Calculated properties

formula & space group & theory & result \\
\hline
Fe2Co4InSi & R-3m & WC & electronic DOS in a window of about ±0.2 eV centered on the Fermi energy 0.552 states/eV per atom; near-E$_{F}$ spin polarization -29.11 %; largest atomic spin magnetic moment 2.788 μ_B \\
SiWO4 & Cmmm & DFT-LDA & electronic DOS in a window of about ±0.2 eV centered on the Fermi energy 0.224 states/eV per atom \\